Calculated properties

| Crystal | Space group | Case | Theory | Remark | Result |
|---|---|---|---|---|---|
| NO* on Ni-terminated δ-Ni2Si(100) (b < a < c) | - | lateral cell area: 1.05 nm² | rev-vdW-DF2 | - | electron work function at a surface coverage of 1.0 nm⁻² 4.87 eV; adsorbate Bader charge, averaged over the adlayer, at 1.0 adsorbates/nm² -0.23 e; electron work function at a surface coverage of 3.8 nm⁻² 4.82 eV; adsorbate Bader charge, averaged over the adlayer, at 3.8 adsorbates/nm² -0.25 e; electron work function at a surface coverage of 4.8 nm⁻² 4.82 eV; adsorbate Bader charge, averaged over the adlayer, at 4.8 adsorbates/nm² -0.25 e |
| OH adlayer on the Ni/Si-terminated NiSi(111) surface | - | lateral cell area: 1.16 nm² | rev-vdW-DF2 | the surface itself rearranges | electron work function at a surface coverage of 12.1 nm⁻² 5.00 eV; adsorbate Bader charge, averaged over the adlayer, at 12.1 adsorbates/nm² -0.80 e |
| SiF adlayer on Si-terminated C54-TiSi2(111) | - | lateral cell area: 1.36 nm² | rev-vdW-DF2 | at best metastable in rev-vdW-DF2 | electron work function at a surface coverage of 5.9 nm⁻² 5.85 eV; adsorbate Bader charge, averaged over the adlayer, at 5.9 adsorbates/nm² -0.18 e |
| MoP | P-6m2, #187 | self-supporting film (orientation (10-10), thickness 1.68 nm), 12-atomic-layer slab, asymmetrically terminated, topmost layer P | PBEsol on rescaled r2SCAN geometries | this method missed its lab check on elements' work functions | average work function of the top and bottom surfaces 4.86 eV |
| an adlayer of AlCl on Co(0001) | - | 0.85 nm² cell | rev-vdW-DF2 | - | electron work function at a surface coverage of 8.2 nm⁻² 4.94 eV; adsorbate Bader charge, averaged over the adlayer, at 8.2 adsorbates/nm² 0.88 e; electron work function at a surface coverage of 9.4 nm⁻² 4.80 eV; adsorbate Bader charge, averaged over the adlayer, at 9.4 adsorbates/nm² 0.95 e; electron work function at a surface coverage of 10.6 nm⁻² 5.19 eV; adsorbate Bader charge, averaged over the adlayer, at 10.6 adsorbates/nm² 0.93 e |
| Ru | P63/mmc | free-standing 0.95 nm thick (11-20) film, 7 atomic layers | RPBE on rescaled r2SCAN geometries | this method missed its lab check on elements' work functions | work function 4.25 eV |
| CH3 adlayer on the Al/Ir-terminated IrAl(110) surface | - | lateral cell area: 1.02 nm² | rev-vdW-DF2 | the surface itself rearranges; at best metastable in rev-vdW-DF2; a forced packing, past saturation | electron work function at a surface coverage of 13.7 nm⁻² 4.34 eV; adsorbate Bader charge, averaged over the adlayer, at 13.7 adsorbates/nm² -0.39 e |
| RuAl | Pm-3m, #221 | self-supporting film (orientation (100), thickness 0.75 nm), 5 atomic planes, Al termination on each side, ordered H adsorption on the top surface at 5.6 atoms nm⁻² | PBEsol on rescaled r2SCAN geometries | this method missed its lab check on elements' work functions | average work function of the top and bottom surfaces 4.26 eV |
| initially clean Pd(111) after adsorption of 7.6 H atoms per nm² | - | A = 0.79 nm² per surface cell | RPBE//r2SCAN+rVV10 | its electronic state is in doubt; r2SCAN+rVV10 missed its lab check on level shifts; r2SCAN+rVV10's magnetism here may be an artefact | work function 5.17 eV; Δφ vs. the unmodified surface 0.14 eV |
| tungsten film strained to the in-plane lattice constant of monolayer WS2 | - | film thickness of 3 monolayers | r2SCAN+rVV10 | - | work function 4.40 eV; closest film–substrate contact to S, first film layer 2.40 Å; net Bader charge per atom of the first layer 0.45 e; abs(m_s) per atom in the topmost layer, Hirshfeld partitioning 0.00 μB; d-band center of the top layer relative to the Fermi level 0.34 eV |
| initially bare TaN(100) in its cubic phase, after Cl-for-N substitution of 1.3 N per nm² at 3 Cl per N | - | A = 0.77 nm² per surface cell | rev-vdW-DF2//r2SCAN+rVV10 | r2SCAN+rVV10's magnetism here may be an artefact; the starting surface has a lower form | work function 5.17 eV; Δφ vs. the unmodified surface 1.66 eV |
| one Pd atom on free-standing graphene with a divacancy whose 4 rim atoms are alternately substituted by N and O | - | landing site, 70 atoms in the sheet supercell | r2SCAN+rVV10 | - | φ on the metal-atom side 3.83 eV |